DFT (r2SCAN) predicts that an O atom (bonded to 3 In and 1 Zn; 2.75 Å from the defect) at an O vacancy holding two H (charge 0; as two H on metals; the missing O was bonded to 2 In and 2 Zn; nearest metals Zn at 2.1 Å, In at 2.2 Å, Zn at 2.6 Å, In at 3.2 Å and Ga at 3.4 Å) in amorphous InGaZnO4 of low density (5.24 g/cm³) (remark: such values missed their lab check; a learned potential made the glass; includes a lasting rearrangement of the glass) has a quadrupole coupling C_Q of ¹⁷O of 2.58 MHz and a field-gradient asymmetry η of 0.12.
HSE06-D3(BJ)//r2SCAN+rVV10 predicts that the reaction Ru(CO)3(tmm·H)* + H2 → RuH(CO)3* + tmm·H2 on amorphous SiO2 with 4.1 OH per nm², carrying the product of O-H* + Ru(tmm)(CO)3 → O-Ru(CO)3(tmm·H)* (1.45 nm² cell) (remark: not checked against measurements; one patch of a glass that a learned potential made; the slab has a lower form) has an activation barrier (from the adsorbed state) of 1.08 eV, a transition-state energy (relative to the separated reactants) of 0.97 eV, a reaction energy (from the separated reactants to the adsorbed products) of 0.20 eV, a reaction energy (from the separated reactants to the separated products) of 0.64 eV, a reaction energy (from the separated reactants to the separated products, with the surface annealed) of 0.21 eV and a desorption energy of the gaseous product of 0.44 eV.